PBEsol gives InGaV2O8 (space group P-1, triclinic) (superlattice, 2/2 stacking) a mean atomic volume of 10 Å3/atom.

HISS+SOC gives Ta2Ti2WRu3 (space group P4/mmm, tetragonal) (superlattice, 4/4 stacking) a density of states within about 0.4 eV of the Fermi energy of 0.345 states/eV per atom.